First-principles data

When SiTeS in P1̄, No. 2 is calculated with DFT-r2SCAN, the shear modulus is 6 GPa and the Young's modulus is 14 GPa. When intermetallic SrPd₈Cu₄ in I4/mmm, No. 139 is calculated with DFT-r2SCAN, the shear modulus is 50 GPa and the Young's modulus is 134 GPa. When nevskite (BiSe) is calculated with r²SCAN+rVV10, the shear modulus is 19 GPa and the Young's modulus is 48 GPa. We ran r²SCAN+rVV10 on Sr₂CaSb₂ (strontium calcium antimonide) in Ibam, No. 72 and found that its shear modulus is 16 GPa and its Young's modulus is 42 GPa. We ran r²SCAN+D4 on LiZrGe in P4/nmm and found that its shear modulus is 56 GPa and its Young's modulus is 138 GPa. We ran DFT-r2SCAN on matlockite-type PbBrF and found that its shear modulus is 17 GPa and its Young's modulus is 45 GPa. When ScMnSi (scandium manganese silicide) in P6̄2m, No. 189 is calculated with DFT-r2SCAN, the shear modulus is 74 GPa and the Young's modulus is 176 GPa. We ran DFT-r2SCAN on ScMg₂Ge₂ (scandium magnesium germanide) in P3̄m1, No. 164 and found that its shear modulus is 35 GPa and its Young's modulus is 88 GPa. We ran DFT-r2SCAN on Ba3FeRu2O9 in P63/mmc and found that its shear modulus is 67 GPa and its Young's modulus is 171 GPa. When BaY₂ZnO₅ (barium yttrium zinc oxide) in I4/mcm, No. 140 is calculated with DFT-r2SCAN, the shear modulus is 75 GPa and the Young's modulus is 192 GPa. When Hf₅O₂N₅ in C2/m, No. 12 is calculated with DFT-r2SCAN, the shear modulus is 144 GPa and the Young's modulus is 364 GPa. We ran r²SCAN+rVV10 on AgTa₂Te₄ (silver tantalum telluride) in Pm, No. 6 and found that its shear modulus is 26 GPa and its Young's modulus is 69 GPa. When CuSiAsS in R3m is calculated with r²SCAN+rVV10, the shear modulus is 45 GPa and the Young's modulus is 116 GPa. When Li3Pd4 in I4/mmm is calculated with r²SCAN+rVV10, the shear modulus is 39 GPa and the Young's modulus is 104 GPa. We ran DFT-r2SCAN on MgSnAsP in Cc, No. 9 and found that its shear modulus is 27 GPa and its Young's modulus is 71 GPa. We ran DFT-r2SCAN on stannite Cu2ZnSiTe4 in I-42m and found that its shear modulus is 28 GPa and its Young's modulus is 72 GPa. We ran r²SCAN+U+rVV10 on CaVSi₂O₆ in C2/c, No. 15 and found that its shear modulus is 67 GPa and its Young's modulus is 170 GPa. We ran DFT-r2SCAN on Ti₅VC₃ (titanium vanadium carbide) in C2/m, No. 12 and found that its shear modulus is 120 GPa and its Young's modulus is 301 GPa. When Ba3NbO6 in P1 is calculated with DFT-r2SCAN, the shear modulus is 29 GPa and the Young's modulus is 78 GPa. We ran DFT-r2SCAN on intermetallic WRu₄Ga₃ in Im3̄m, No. 229 and found that its shear modulus is 100 GPa and its Young's modulus is 266 GPa. We ran DFT-r2SCAN on Sc4O4TeS2 in Amm2 and found that its shear modulus is 47 GPa and its Young's modulus is 124 GPa. When In₃Se₄ (indium selenide) in R3̄m, No. 166 is calculated with DFT-PBEsol, the shear modulus is 17 GPa and the Young's modulus is 44 GPa. We ran DFT-r2SCAN on intermetallic Hf₂Ga in I4/mcm, No. 140 and found that its shear modulus is 71 GPa and its Young's modulus is 179 GPa. When ordered ErTe₀.₅Se₀.₅ in R3̄m, No. 166 is calculated with r²SCAN+rVV10, the shear modulus is 33 GPa and the Young's modulus is 86 GPa.